{"compound": "Bi3SnTa3WO16", "space_group": "P-1, No. 2", "system": "(100) surface", "method": "the study of adsorption in HSE06+D4 (starting from r2SCAN's structures)", "adsorption energy of OH by HSE06+D4 [eV]": 1.61}
{"compound": "MnGa2AlO6", "space_group": "P-1, No. 2", "system": "(100) surface, slab: large", "method": "the study of adsorption in HSE06+D4 (starting from r2SCAN's structures)", "adsorption energy of OH by HSE06+D4 [eV]": 1.23}
{"compound": "ZnTiMoO6", "space_group": "Pbcn, No. 60", "system": "(010) surface, slab: large", "method": "the study of adsorption in HSE06+D4 (starting from r2SCAN's structures)", "adsorption energy of OH by HSE06+D4 [eV]": 2.38}
{"compound": "CuCdGeO4", "space_group": "Imma, No. 74", "system": "(001) surface, slab: large", "method": "the study of adsorption in HSE06+D4 (starting from r2SCAN's structures)", "adsorption energy of OH by HSE06+D4 [eV]": 0.66}
{"compound": "trirutile zinc tantalate", "system": "(100) surface, slab: large", "method": "the study of adsorption in HSE06+D4 (starting from r2SCAN's structures)", "adsorption energy of OH by HSE06+D4 [eV]": 1.76}
{"compound": "dilead trioxide", "space_group": "P2_1/c, No. 14", "system": "(100) surface, slab: large", "method": "the study of adsorption in HSE06+D4 (starting from r2SCAN's structures)", "adsorption energy of OH by HSE06+D4 [eV]": 1.75}
{"compound": "ZnGeMoO6", "space_group": "Pbcn, No. 60", "system": "(010) surface, slab: large", "method": "the study of adsorption in HSE06+D4 (starting from r2SCAN's structures)", "adsorption energy of OH by HSE06+D4 [eV]": 2.41}
{"compound": "rhombohedral LaFeO3", "space_group": "R-3c", "system": "(10-14) surface", "method": "the study of adsorption in HSE06+D4 (starting from r2SCAN's structures)", "adsorption energy of OH by HSE06+D4 [eV]": 0.62}
{"compound": "Pb3O4", "space_group": "P42/mbc", "system": "(110) surface", "method": "the study of adsorption in HSE06+D4 (starting from r2SCAN's structures)", "adsorption energy of OH by HSE06+D4 [eV]": 1.78}
{"compound": "aluminum orthotantalate", "space_group": "C2/m, No. 12", "system": "(001) surface, slab: large", "method": "the study of adsorption in HSE06+D4 (starting from r2SCAN's structures)", "adsorption energy of OH by HSE06+D4 [eV]": 1.71}
{"compound": "monoclinic GaAlO3", "space_group": "C2/m", "system": "(100) surface", "method": "the study of adsorption in HSE06+D4 (starting from r2SCAN's structures)", "adsorption energy of OH by HSE06+D4 [eV]": 2.14}
{"compound": "Ca5Sb4O15", "space_group": "P-3c1, No. 165", "system": "(0001) surface, slab: large", "method": "the study of adsorption in HSE06+D4 (starting from r2SCAN's structures)", "adsorption energy of OH by HSE06+D4 [eV]": 1.99}